An O atom (bonded to 4 Zn at 1.93 to 2.00 Å) in a-InZnO (In:Zn = 1:3) (quenched structure 7, no defects) was studied in HSE06 on r²SCAN geometries (remark: such values missed their lab check; a learned potential made the glass), where its NQCC C_Q for ¹⁷O equals -1.59 MHz.

Within DFT-r2SCAN, an O atom (bonded to 3 In and 1 Ga; to 2 In and 2 Ga without the defect; 4.00 Å from the defect) at an O vacancy with one H 3.2 Å away (charge -1; as H on metal; the missing O was bonded to 1 In and 2 Ga; the metals nearest to the vacant site are In at 1.7 Å, Ga at 1.7 Å, Ga at 2.2 Å, Ga at 2.6 Å and Ga at 3.5 Å) in a-InGaO (In:Ga = 1:1) (remark: such values missed their lab check; a learned potential made the glass; metals trap two of the electrons, and in HSE06 such forms are almost never as stable as charge +1; includes a lasting rearrangement of the glass) is found to have a NQCC C_Q for ¹⁷O of 1.99 MHz and a quadrupolar asymmetry of 0.70.

An O atom (bonded to 1 In, 1 Ga and 1 Zn; 3.19 Å from the defect) at an O vacancy with one H 3.0 Å away (charge -1; as H on metal; the missing O was bonded to 2 Ga and 1 Zn; the metals nearest to the vacant site are Zn at 1.8 Å, In at 2.0 Å, In at 2.5 Å, Ga at 3.3 Å and Ga at 3.5 Å) in a-In–Ga–Zn–O with cation ratio In:Ga:Zn = 2:3:1 was studied in HSE06 on r²SCAN geometries (remark: such values missed their lab check; a learned potential made the glass; metals trap two of the electrons, and in HSE06 such forms are almost never as stable as charge +1; includes a lasting rearrangement of the glass), where its NQCC C_Q for ¹⁷O equals 5.48 MHz.

An O atom (bonded to 2 Ga and 2 Zn; 2.67 Å from the defect) at interstitial H (charge -1; as H on metal; nearest metals In at 1.9 Å, Ga at 1.9 Å, Zn at 2.0 Å, Ga at 3.1 Å and Ga at 3.3 Å) in a-In–Ga–Zn–O with cation ratio In:Ga:Zn = 1:3:2 was studied in DFT-r2SCAN (remark: such values missed their lab check; a learned potential made the glass; usually not the lowest form at this charge), where its NQCC C_Q for ¹⁷O equals -2.47 MHz and its quadrupolar asymmetry equals 0.36.

An O atom (bonded to 2 In and 1 Ga; to 2 In and 2 Ga without the defect; 3.14 Å from the defect) at interstitial H (charge -1; as H on metal; nearest metals Ga at 1.6 Å, In at 1.9 Å, Ga at 2.9 Å, Ga at 3.3 Å and In at 3.6 Å) in a-InGaO (In:Ga = 1:2) was studied in DFT-r2SCAN (remark: such values missed their lab check; a learned potential made the glass; usually not the lowest form at this charge), where its NQCC C_Q for ¹⁷O equals 5.05 MHz and its quadrupolar asymmetry equals 0.31.

An O atom (bonded to 1 In and 2 Zn at 1.93 to 2.07 Å) in a-InZnO (In:Zn = 1:1) (quenched structure 7, no defects) was studied in HSE06 on r²SCAN geometries (remark: such values missed their lab check; a learned potential made the glass), where its NQCC C_Q for ¹⁷O equals 5.48 MHz.

Within HSE06 on r²SCAN geometries, an O atom (bonded to 1 Ga and 2 Zn at 1.86 to 2.00 Å) in a-GaZnO (Ga:Zn = 2:1) (quenched structure 7, no defects) (remark: such values missed their lab check; a learned potential made the glass) is found to have a NQCC C_Q for ¹⁷O of -3.53 MHz.

Within DFT-r2SCAN, an O atom (bonded to 3 In at 2.03 to 2.10 Å) in a-InGaO (In:Ga = 2:1) (quenched structure 4, no defects) (remark: such values missed their lab check; a learned potential made the glass) is found to have a NQCC C_Q for ¹⁷O of 4.99 MHz and a quadrupolar asymmetry of 0.28.

An O atom (bonded to 2 Ga and 1 Zn; 3.17 Å from the defect) at interstitial H (charge +1; as a hydroxyl; nearest metals Ga at 2.4 Å, Ga at 2.5 Å, Ga at 2.5 Å, Zn at 3.0 Å and Ga at 3.1 Å) in a-GaZnO (Ga:Zn = 5:1) was studied in LAK on r²SCAN geometries (remark: such values missed their lab check; a learned potential made the glass; the sign means little, as η is near 1), where its NQCC C_Q for ¹⁷O equals 4.26 MHz.

Within HSE06 on r²SCAN geometries, an O atom (bonded to 2 In and 1 Ga at 1.88 to 2.13 Å) in a-In–Ga–Zn–O with cation ratio In:Ga:Zn = 4:1:1 (quenched structure 5, no defects) (remark: such values missed their lab check; a learned potential made the glass) is found to have a NQCC C_Q for ¹⁷O of 5.74 MHz.

Within HSE06 on r²SCAN geometries, an O atom (bonded to 3 In and 1 Zn; to 3 In without the defect; 2.70 Å from the defect) at an O vacancy (charge +2; the missing O was bonded to 2 In and 2 Zn; nearest metals Zn at 2.3 Å, In at 2.4 Å, In at 2.4 Å, Zn at 2.7 Å and In at 3.8 Å) in a-InZnO (In:Zn = 5:1) (remark: such values missed their lab check; a learned potential made the glass) is found to have a NQCC C_Q for ¹⁷O of -2.52 MHz.

An O atom (bonded to 2 In and 2 Zn; 2.97 Å from the defect) at an O vacancy (charge +2; the missing O was bonded to 3 In; nearest metals In at 2.4 Å, In at 2.5 Å, In at 3.0 Å, Zn at 3.1 Å and In at 3.2 Å) in a-In–Ga–Zn–O with cation ratio In:Ga:Zn = 3:1:1 was studied in DFT-r2SCAN (remark: such values missed their lab check; a learned potential made the glass), where its NQCC C_Q for ¹⁷O equals 2.58 MHz and its quadrupolar asymmetry equals 0.34.

An O atom (bonded to 3 Ga; 3.53 Å from the defect) at interstitial H (charge -1; as H on metal; nearest metals Ga at 1.7 Å, Ga at 1.9 Å, Ga at 2.8 Å, Ga at 3.2 Å and Ga at 3.3 Å) in amorphous Ga2O3 was studied in HSE06 on r²SCAN geometries (remark: such values missed their lab check; a learned potential made the glass; usually not the lowest form at this charge), where its NQCC C_Q for ¹⁷O equals 6.45 MHz.

Within HSE06 on r²SCAN geometries, an O atom (bonded to 1 In and 2 Ga; 3.34 Å from the defect) at interstitial H (charge -1; as H on metal; nearest metals Ga at 1.5 Å, Ga at 2.6 Å, Ga at 2.6 Å, In at 2.9 Å and Zn at 3.2 Å) in a-In–Ga–Zn–O with cation ratio In:Ga:Zn = 1:4:1 (remark: such values missed their lab check; a learned potential made the glass; usually not the lowest form at this charge; includes a lasting rearrangement of the glass) is found to have a NQCC C_Q for ¹⁷O of 3.60 MHz.

An O atom (bonded to 2 In and 1 Ga; 2.26 Å from the defect) at an O vacancy (charge +2; the missing O was bonded to 1 In, 1 Ga and 2 Zn; nearest metals Zn at 2.1 Å, Zn at 2.3 Å, In at 2.4 Å, Ga at 2.4 Å and Zn at 3.3 Å) in a-In–Ga–Zn–O with cation ratio In:Ga:Zn = 2:1:3 was studied in DFT-r2SCAN (remark: such values missed their lab check; a learned potential made the glass), where its NQCC C_Q for ¹⁷O equals 3.72 MHz and its quadrupolar asymmetry equals 0.60.

Within HSE06 on r²SCAN geometries, an O atom (bonded to 3 In and 1 Zn; 2.86 Å from the defect) at an O vacancy with one H 2.8 Å away (charge -1; as H on metal; the missing O was bonded to 1 In, 1 Ga and 2 Zn; the metals nearest to the vacant site are Ga at 1.5 Å, In at 1.8 Å, Zn at 2.7 Å, Zn at 2.9 Å and Zn at 3.0 Å) in a-In–Ga–Zn–O with cation ratio In:Ga:Zn = 3:1:2 (remark: such values missed their lab check; a learned potential made the glass; it may ionize in a larger cell; metals trap two of the electrons, and in HSE06 such forms are almost never as stable as charge +1) is found to have a NQCC C_Q for ¹⁷O of 2.59 MHz.

Within LAK on r²SCAN geometries, an O atom (bonded to 4 In; 2.71 Å from the defect) at an O vacancy holding two H (charge 0; as two H on metals; the missing O was bonded to 2 In and 1 Ga; nearest metals In at 1.8 Å, In at 2.1 Å, Ga at 2.9 Å, In at 3.2 Å and In at 3.5 Å) in amorphous In-Ga-Zn oxide (In:Ga:Zn = 10:1:1) (remark: such values missed their lab check; a learned potential made the glass) is found to have a NQCC C_Q for ¹⁷O of -2.09 MHz.

Within HSE06 on r²SCAN geometries, an O atom (bonded to 3 In and 1 Zn; 3.21 Å from the defect) at an O vacancy (charge 0; the missing O was bonded to 1 In, 1 Ga and 1 Zn; nearest metals Ga at 1.6 Å, Zn at 1.6 Å, In at 1.9 Å, Ga at 3.5 Å and Ga at 3.6 Å) in a-InGaZnO4 (cooling rate 3 K/ps) (remark: such values missed their lab check; a learned potential made the glass) is found to have a NQCC C_Q for ¹⁷O of 2.75 MHz.

An O atom (bonded to 2 In, 1 Ga and 1 Zn; 3.91 Å from the defect) at interstitial H (charge -1; as H on metal; nearest metals Zn at 1.7 Å, Zn at 1.7 Å, In at 3.2 Å, In at 3.2 Å and Zn at 3.5 Å) in a-In–Ga–Zn–O with cation ratio In:Ga:Zn = 2:1:2 was studied in LAK on r²SCAN geometries (remark: such values missed their lab check; a learned potential made the glass; usually not the lowest form at this charge), where its NQCC C_Q for ¹⁷O equals -3.48 MHz.

Within DFT-r2SCAN, an O atom (bonded to 3 In; 3.76 Å from the defect) at an O vacancy holding one H (charge +1; as H on metal; the missing O was bonded to 3 In; nearest metals In at 2.0 Å, In at 2.3 Å, In at 2.4 Å, In at 3.1 Å and In at 3.2 Å) in a-InZnO (In:Zn = 2:1) (remark: such values missed their lab check; a learned potential made the glass; the structure isn't a minimum in HSE06) is found to have a NQCC C_Q for ¹⁷O of 5.80 MHz and a quadrupolar asymmetry of 0.35.

An O atom (bonded to 3 In; 1.61 Å from the defect) at interstitial H (charge +1; as a hydroxyl; nearest metals In at 2.5 Å, In at 2.6 Å, In at 2.7 Å, In at 2.8 Å and In at 2.9 Å) in amorphous In2O3 was studied in HSE06 on r²SCAN geometries (remark: such values missed their lab check; a learned potential made the glass), where its NQCC C_Q for ¹⁷O equals 3.59 MHz.

Within DFT-r2SCAN, an O atom (bonded to 1 Ga and 2 Zn; 3.37 Å from the defect) at interstitial H (charge -1; as H on metal; nearest metals Zn at 1.6 Å, Zn at 1.9 Å, Ga at 2.5 Å, Zn at 2.6 Å and Ga at 3.0 Å) in a-In–Ga–Zn–O with cation ratio In:Ga:Zn = 1:1:2 (remark: such values missed their lab check; a learned potential made the glass; usually not the lowest form at this charge) is found to have a NQCC C_Q for ¹⁷O of 5.18 MHz and a quadrupolar asymmetry of 0.17.

Within LAK on r²SCAN geometries, an O atom (bonded to 1 Ga and 3 Zn; 3.82 Å from the defect) at an O vacancy (charge +2; the missing O was bonded to 1 Ga and 3 Zn; nearest metals Zn at 2.3 Å, Zn at 2.4 Å, Zn at 2.7 Å, Ga at 3.0 Å and Ga at 3.5 Å) in a-GaZnO (Ga:Zn = 1:2) (remark: such values missed their lab check; a learned potential made the glass) is found to have a NQCC C_Q for ¹⁷O of -1.99 MHz.

An O atom (bonded to 4 In at 2.13 to 2.30 Å) in amorphous In-Ga oxide (In:Ga = 3:1) (defect-free, quenched sample 5) was studied in DFT-r2SCAN (remark: such values missed their lab check; a learned potential made the glass), where its NQCC C_Q for ¹⁷O equals -2.29 MHz and its quadrupolar asymmetry equals 0.39.